Computed values

Calculations on the ligand redistribution GaF₃(g) + Al(CH₃)₂Cl(g) → GaClF₂(g) + Al(CH₃)₂F(g) with r2SCAN-D4//ωB97X-D3(BJ) (remark: not checked against measurements) yield a reaction enthalpy at 298 K of -56.7 kJ/mol.
Calculations on an O atom (bonded to C, and to Al of the surface) of intact adsorbed HCOOH on bare AlN(101̄0) surface (adsorbate coverage of 1.08 per nm²) with r2SCAN on r2SCAN+rVV10 geometries (remark: at best metastable, as a reacted form is lower) yield a Bader charge of O (ground state) of -1.35 e, a Bader charge of O (with the core hole, counting its charge) of -0.75 e and an adsorbate's gain of Bader electrons with the core hole (which overstates the charge transfer) of 0.30.
Calculations on CH₃C(O)CHC(CH₂)O(ads) → CH₂C(O)CHC(CH₂)O(ads) + H(ads) on the Mo(321) surface with harmonic transition-state theory on rev-vdW-DF2 (remark: this method missed its lab check on barriers) yield a log10 of the forward rate constant in s⁻¹ (200 °C) of 7.9, a log10 of the forward rate constant in s⁻¹ (300 °C) of 8.8, a log10 of the forward rate constant in s⁻¹ (400 °C) of 9.3 and a log10 of the backward rate constant in s⁻¹ (300 °C, per site at unit coverages) of 4.7.
With rev-vdW-DF2 on r2SCAN+rVV10 geometries, we obtain for one Al atom on free-standing monolayer 1H-MoTe2 with two Te vacancies, one in each face and as close as they can be (remark: the same calculation in r2SCAN+rVV10 missed its lab check) a binding energy (at its deepest site, against the free atom, positive if bound) of 3.14 eV and an energy relative to an adatom on the pristine sheet (at its deepest site) of -1.81 eV.